First-principles data

tetragonal AlAsO₄ [I4₁md, No. 109]; diffusion Monte Carlo on cohesion (with LDA's fixed nodes); cohesive energy by diffusion Monte Carlo: 5.12 eV per atom
monoclinic KSeO₃ [P2₁/m, No. 11]; diffusion Monte Carlo on cohesion (with LDA's fixed nodes); cohesive energy by diffusion Monte Carlo: 3.61 eV per atom
triclinic Cl₆O₄F₈ [P1̄, No. 2]; diffusion Monte Carlo on cohesion (with LDA's fixed nodes); cohesive energy by diffusion Monte Carlo: 1.59 eV per atom
trigonal SbSeI [P3m1, No. 156]; diffusion Monte Carlo on cohesion (with LDA's fixed nodes); cohesive energy by diffusion Monte Carlo: 2.40 eV per atom
orthorhombic CaLiN [Pnma, No. 62]; diffusion Monte Carlo on cohesion (with LDA's fixed nodes); cohesive energy by diffusion Monte Carlo: 3.50 eV per atom
rhombohedral Sr₂NI [R3̄m, No. 166]; diffusion Monte Carlo on cohesion (with LDA's fixed nodes); cohesive energy by diffusion Monte Carlo: 3.71 eV per atom
α-BeH₂ [Ibam, No. 72]; diffusion Monte Carlo on cohesion (with LDA's fixed nodes); cohesive energy by diffusion Monte Carlo: 2.80 eV per atom
monoclinic SbNS₂F₆ [C2/m, No. 12]; diffusion Monte Carlo on cohesion (with LDA's fixed nodes); cohesive energy by diffusion Monte Carlo: 3.47 eV per atom
ScAlCO [P63mc]; diffusion Monte Carlo on cohesion (with LDA's fixed nodes); cohesive energy by diffusion Monte Carlo: 6.42 eV per atom
orthorhombic Y₂SeS₂ [Fddd, No. 70]; diffusion Monte Carlo on cohesion (with LDA's fixed nodes); cohesive energy by diffusion Monte Carlo: 5.74 eV per atom
BeB7 [Cm]; diffusion Monte Carlo on cohesion (with LDA's fixed nodes); cohesive energy by diffusion Monte Carlo: 5.75 eV per atom
BeZr6Br12 [R-3]; diffusion Monte Carlo on cohesion (with LDA's fixed nodes); cohesive energy by diffusion Monte Carlo: 4.28 eV per atom
orthorhombic BeSiN2 [Pna21]; diffusion Monte Carlo on cohesion (with LDA's fixed nodes); cohesive energy by diffusion Monte Carlo: 5.88 eV per atom
tetragonal PbBrF [P4/nmm, No. 129]; diffusion Monte Carlo on cohesion (with LDA's fixed nodes); cohesive energy by diffusion Monte Carlo: 3.61 eV per atom
cubic BaZrO3 [Pm-3m]; diffusion Monte Carlo on cohesion (with LDA's fixed nodes); cohesive energy by diffusion Monte Carlo: 6.87 eV per atom
trigonal Be₂SrP₂ [P3̄m1, No. 164]; diffusion Monte Carlo on cohesion (with LDA's fixed nodes); cohesive energy by diffusion Monte Carlo: 3.76 eV per atom
orthorhombic BaNH₂I [Pnma, No. 62]; diffusion Monte Carlo on cohesion (with LDA's fixed nodes); cohesive energy by diffusion Monte Carlo: 3.59 eV per atom
tetragonal Be₃As₂ [I4̄2d, No. 122]; diffusion Monte Carlo on cohesion (with LDA's fixed nodes); cohesive energy by diffusion Monte Carlo: 3.33 eV per atom
monoclinic AsSeI [C2, No. 5]; diffusion Monte Carlo on cohesion (with LDA's fixed nodes); cohesive energy by diffusion Monte Carlo: 2.39 eV per atom
trigonal Mg₂BaP₂ [P3̄m1, No. 164]; diffusion Monte Carlo on cohesion (with LDA's fixed nodes); cohesive energy by diffusion Monte Carlo: 3.48 eV per atom
trigonal ZrSeS [P3m1, No. 156]; diffusion Monte Carlo on cohesion (with LDA's fixed nodes); cohesive energy by diffusion Monte Carlo: 5.53 eV per atom
monoclinic ScLi₃Br₄Cl₂ [C2, No. 5]; diffusion Monte Carlo on cohesion (with LDA's fixed nodes); cohesive energy by diffusion Monte Carlo: 3.68 eV per atom
Te2Br [C2/m]; diffusion Monte Carlo on cohesion (with LDA's fixed nodes); cohesive energy by diffusion Monte Carlo: 2.14 eV per atom
CsClF2 [I4/mcm]; diffusion Monte Carlo on cohesion (with LDA's fixed nodes); cohesive energy by diffusion Monte Carlo: 2.69 eV per atom